Simulation summary

1. yttrium molybdenum nitride YMoN2 (Pnma, orthorhombic): Boltzmann equation in r2SCAN (remark: without scattering by electrons; metallic, and in good metals electrons carry most of the heat; the lattice part leaves out scattering by electrons, so may be too high) ratio of the best direction's lattice thermal conductivity to the worst's at 300 K by the Boltzmann equation in r2SCAN 1.77, lattice thermal conductivity in its worst direction at 300 K by the Boltzmann equation in r2SCAN 18.64 W/(m K), mean lattice thermal conductivity at 300 K by the Boltzmann equation in r2SCAN 24.27 W/(m K), mean lattice thermal conductivity in r2SCAN at 300 K in grains of 20 nm 7.25 W/(m K)
2. silver cadmium aluminum telluride AgCdAlTe3 (C222, orthorhombic): r2SCANh calculated band gap 1.73 eV
3. Ru-In-Sn compound RuIn2Sn2 (C2/m, monoclinic): r2SCAN+rVV10 energy of formation -0.05 eV/atom
4. strontium praseodymium iridium germanide SrPr3Ir2Ge6 (P6/mmm, hexagonal): r2SCAN, with independent particles film's extinction coefficient k at 193 nm 2.15, film's refractive index n at 193 nm 1.58, thickness for an optical density of 3 at 193 nm 50 nm
5. gallium tin oxide Ga4SnO7 (Pmn21, orthorhombic): DFT-r2SCAN shear modulus 26 GPa, Young's modulus 64 GPa
6. GeO2 (Pa-3, cubic), wavelength: 248, thickness: 2000, diameter: 50, bias: 3, gap: HSE06, bands: semilocal, electron mobility: 190: HSE06, with r2SCAN's spin-orbit correction (remark: with an input set by hand) calculated band gap in the photodiode 3.14 eV
7. Zr2InN (P63/mmc): r2SCAN, with independent particles film's extinction coefficient k at 193 nm 2.19, film's refractive index n at 193 nm 1.86
8. TbMn4Al8 (I4/mmm): DFT-r2SCAN energy of formation -0.37 eV/atom
9. Sc-Zr-Co compound Sc2ZrCo9 (R-3m, rhombohedral), (01-12)-oriented surface: DFT-r2SCAN work function 3.99 eV
10. Mg2SnSiP4 (I-4, tetragonal): AMSET (on r2SCAN's bands) mobility of electrons in the photodiode 177.1 cm²/(V s), mobility of holes in the photodiode 71.3 cm²/(V s)
11. InGaN2 (Pmc21): DFT-r2SCAN lattice thermal conductivity in its best direction at 300 K by the Boltzmann equation in r2SCAN 87.44 W/(m K)
12. manganese tin carbide Mn3SnC (Pm-3m, cubic), j: 0.3, double counting: fixed, bands: r2scan, kelvin: 600: r2SCAN+DMFT at 600 K with J = 0.3 eV and a fixed double counting (remark: with mostly assumed scattering) paramagnet's electronic thermal conductivity at 600 K by DMFT 11.0 W/(m K)
13. silver indium gallium oxide Ag2InGaO4 (P-3m1, trigonal): DFT-HSE06 energy of formation -1.13 eV/atom
14. Rh-Ti-Sn compound Rh2TiSn (I4/mmm, tetragonal): DFT-r2SCAN density 9.96 g/cm³, energy above competing phases -40 meV/atom, cohesive energy 5.49 eV/atom, states at Fermi level 0.38 per eV per atom
15. mercury bismuth arsenide HgBiAs (P3m1, trigonal): r2SCAN+rVV10, for the best-conducting or the mean polarisation (remark: above a zero of ε1 at 1.07 eV that is too damped to count) energy of the lowest plasmon for the best-conducting or the mean polarisation 6.63 eV
16. cadmium zinc selenide CdZn3Se4 (P-43m, cubic): r2SCAN+rVV10 energy of formation -0.79 eV/atom
17. CaPdIn4 (Cmcm): DFT-r2SCAN shear modulus 28 GPa, Young's modulus 72 GPa
18. Pt-Cu-Zn compound Pt3Cu4Zn (Immm, orthorhombic): DFT-r2SCAN energy of formation -0.26 eV/atom
19. yttrium gallium selenide Y2GaSe (Cmcm, orthorhombic): DFT-r2SCAN bulk modulus 78 GPa
20. Na-Mg-Tl compound Na3MgTl4 (I4/mmm, tetragonal): DFT-r2SCAN bulk modulus 25 GPa
21. In2TeSe (P-6m2): r2SCAN+rVV10 density 5.58 g/cm³, energy above competing phases 19 meV/atom, cohesive energy 3.15 eV/atom
22. Hf-Ni-Al compound Hf6NiAl2 (P-62m, hexagonal), (21-31)-oriented surface, without spin polarization: DFT-r2SCAN surface energy 2.15 J/m2
23. Ag-Al compound AgAl8 (P-3m1, trigonal): DFT-r2SCAN volume 16.1 Å³/atom
24. Cs2HgSbBr6 (Fm-3m), wavelength: 633, thickness: 10: r2SCAN+rVV10 redness a* -11, yellowness b* 18, chroma C* 21, share of sunlight that a flat surface absorbs 76 %, transmittance of daylight through a film 10 nm thick 60 %, width of the hyperbolic range of photon energy 0.00 eV
25. K2Sr(SO4)2 (C2): DFT-r2SCAN net moment 0.00 μB/atom
26. beryllium indium oxide BeIn2O4 (Pnma, orthorhombic): DFT-r2SCAN lattice thermal conductivity along a at 300 K by the Boltzmann equation in r2SCAN 11.93 W/(m K), lattice thermal conductivity along b at 300 K by the Boltzmann equation in r2SCAN 15.82 W/(m K), lattice thermal conductivity along c at 300 K by the Boltzmann equation in r2SCAN 10.43 W/(m K), free path beyond which half of the heat is carried at 300 K by the Boltzmann equation in r2SCAN 110.5 nm, mean lattice thermal conductivity with one isotope of each element at 300 K by the Boltzmann equation in r2SCAN 12.74 W/(m K), share of the heat-carrying phonons' scattering that is by four-phonon collisions at 300 K by the Boltzmann equation in r2SCAN 3.7 %
27. fcc Co, double counting: fixed, bands: r2scan, kelvin: 1500: r2SCAN+DMFT at 1500 K with a fixed double counting (remark: with mostly assumed scattering) paramagnet's electronic thermal conductivity at 1500 K by DMFT 79.8 W/(m K)
28. platinum vanadium oxide PtVO4 (I41md, tetragonal): DFT-r2SCAN shear modulus 106 GPa, Young's modulus 280 GPa
29. cadmium telluride CdTe: HSE06+D3 calculated band gap 1.69 eV; vs lab value: band gap 1.5 eV (bulk)
30. magnesium mercury fluoride Mg2HgF6 (P-31m, trigonal): DFT-r2SCAN calculated least direct gap 4.29 eV
31. Cu2B2Te3Se (C2): Boltzmann equation in r2SCAN share of the lattice thermal conductivity that is tunnelling between modes at 300 K by the Boltzmann equation in r2SCAN 1.10 %, ratio of the best direction's lattice thermal conductivity to the worst's at 300 K by the Boltzmann equation in r2SCAN 1.12, lattice thermal conductivity in its worst direction at 300 K by the Boltzmann equation in r2SCAN 7.97 W/(m K), mean width of the phonons, as a share of their frequency, at 300 K by the Boltzmann equation in r2SCAN 0.95 %, mean lattice thermal conductivity in r2SCAN at 300 K 8.58 W/(m K)
32. potassium cobalt oxide K10Co4O9 (P1, triclinic): r2SCAN+U (remark: without LO-TO splitting) top optical phonon 650 cm-1